Calculated properties

Task: estimate the DFT (PBEsol) result for a (11-20) film of Ni3GeSi (about 8 Å thick (on the ordered crystal's own axes)).
Answer: E_vac − EF 4.96 eV

Task: estimate the HSE06+D3(BJ) result for a two-dimensional crystal of VTe₅ (#63) (1-layer) (remark: doubtful: the k-mesh, or the interpolation on it, may be too coarse).
Answer: E_vac − EF 4.37 eV

Q: What does r2SCAN+rVV10 give for the (001) surface of YCo4Sn6 (I-42m) (13.9 Å film)?
A: The E_vac − EF is 4.83 eV.

Task: estimate the DFT (r2SCAN) result for Ca₂Mg₃Zn(10-10) (#194) (film 15.9 angstroms in thickness).
Answer: E_vac − EF 3.15 eV

Task: estimate the DFT (r2SCAN) result for Ta₂W₅(0001) (#166) (film 6.4 angstroms in thickness).
Answer: E_vac − EF 4.25 eV

Q: What does HISS+SOC give for the (110) surface of MgLaNiAl (Cmc21) (7.9 Å film)?
A: The E_vac − EF is 4.08 eV.

Task: estimate the DFT (r2SCAN) result for a thin (110)-oriented layer of CV₂ (t ≈ 7 Å, outermost V atoms replaced with Ti).
Answer: E_vac − EF 2.75 eV

Task: estimate the DFT (PBEsol) result for a thin (110)-oriented layer of Ti₂NbCo (approximately 8 Å thick, indexed in the ordered unit cell, with Ni on the outermost Co sites).
Answer: E_vac − EF 4.21 eV

Q: What does MS-B86bl give for the (101) surface of SrCa2Au3 (P4/mmm) (13.8 Å film)?
A: The E_vac − EF is 3.00 eV.

Task: estimate the v2-sregTM result for Ca₂YAu₃(010) (#65) (film 7.6 angstroms in thickness).
Answer: E_vac − EF 3.00 eV

Task: estimate the DFT (PBEsol) result for the (100) surface of Pd3Cu7 (C2/m) (19.3 Å film).
Answer: E_vac − EF 4.54 eV

Q: What does optPBE-vdW give for a thin (001)-oriented layer of MoPt₆Ni₅ (~11 Å thick ({110} of the parent tetragonal lattice), outermost Ni replaced by Pd)?
A: The E_vac − EF is 5.35 eV.

Q: What does r2SCAN+rVV10 give for Ni₆In₂C(111) (#225) (film 8.6 angstroms in thickness)?
A: The E_vac − EF is 4.93 eV.

Q: What does DFT (r2SCAN) give for CaMg₃(10-11) (#194) (film 15.7 angstroms in thickness)?
A: The E_vac − EF is 3.52 eV.

Task: estimate the DFT (r2SCAN) result for MnP-type NiSi(001) (#62) (film 11.0 angstroms in thickness).
Answer: E_vac − EF 4.51 eV
Experiment gives NiSi (Pnma) a work function of 4.84 eV.

Task: estimate the hybrid DFT (HSE06) result for MgTi₅(11-20) (#187) (film 4.4 angstroms in thickness).
Answer: E_vac − EF 3.22 eV

Q: What does DFT (r2SCAN) give for a thin (010)-oriented layer of Au₅Cu (film thickness ca. 8 Å, Miller–Bravais indices {11-20} in the hexagonal parent, Li substitution at the outermost Au positions)?
A: The E_vac − EF is 2.89 eV.

Task: estimate the hybrid DFT (HSE06) result for Zr₃IrRh₂Zn₃(10-10) (#189) (film 12.6 angstroms in thickness).
Answer: E_vac − EF 3.80 eV

Task: estimate the DFT (LDA) result for ScPd₄As₂(001) (#136) (film 8.0 angstroms in thickness).
Answer: E_vac − EF 4.91 eV

Q: What does DFT (PBEsol) give for the (100) surface of LaPtGe3 (I4mm) (4.5 Å film)?
A: The E_vac − EF is 4.32 eV.

Q: What does r2SCAN+SOC give for the (001) surface of Te (Pm-3m) (6.5 Å film)?
A: The E_vac − EF is 4.81 eV.
Experimentally, Te (A8, P3121) has a work function of 4.76 eV (photoelectric).

Q: What does hybrid DFT (HSE06) give for a thin (010)-oriented layer of InPd₄Sb₃ (~11 Å thick, indexed on the ordered crystal's axes) (remark: doubtful: the cells may differ in a second way, such as a distortion that only some of them made, so their differences needn't come from the stated change)?
A: The E_vac − EF is 4.89 eV.

Task: estimate the DFT (r2SCAN) result for Pt₂Ga₂Al(0001) (#164) (film 10.3 angstroms in thickness).
Answer: E_vac − EF 4.42 eV

Q: What does HISS give for the (10-10) surface of Be2Re (P63/mmc) (11.3 Å film)?
A: The E_vac − EF is 4.69 eV.

Task: estimate the HSE12s result for MgNiSn₂(100) (#65) (film 4.6 angstroms in thickness).
Answer: E_vac − EF 4.20 eV

Q: What does DFT (r2SCAN) give for KAgF₅(100) (#12) (film 4.2 angstroms in thickness)?
A: The E_vac − EF is 8.85 eV.

Q: What does hybrid DFT (HSE06) give for the (110) surface of La2AgCu (P4/mmm) (5.2 Å film)?
A: The E_vac − EF is 2.71 eV.

Task: estimate the SOGGA result for CrB-type MnB(100) (film 7.3 angstroms in thickness).
Answer: E_vac − EF 4.26 eV

Q: What does SG4 give for Nb₅Pt₄Cu(110) (#123) (film 5.9 angstroms in thickness)?
A: The E_vac − EF is 4.25 eV.

Task: estimate the GAM result for the (100) surface of LaAg2Al2 (P4/nmm) (8.8 Å film).
Answer: E_vac − EF 3.66 eV

Q: What does DFT (PBEsol) give for the (100) surface of CuAuSn (I4/mmm) (4.1 Å film)?
A: The E_vac − EF is 4.33 eV.

Q: What does hybrid DFT (HSE06) give for the (100) surface of Zr8Cu (I4/mmm) (4.7 Å film)?
A: The E_vac − EF is 3.38 eV.